r²SCAN+SOC gives HfGaZn in Imma, #74 a N(E) within ~0.2 eV of EF of 0.506 states/eV per atom.
DFT (PBEsol) gives Ga2AlSb3 in P63mc, #186 a V/N of 28.7 Å3/atom.
DFT (PBEsol) predicts that Rh2PtAl3 in P4/mmm, #123 has a V/N of 13.5 Å3/atom.
HSEsol predicts that In3GaP3As in R3m, #160 has a theoretical band gap Eg of 0.89 eV.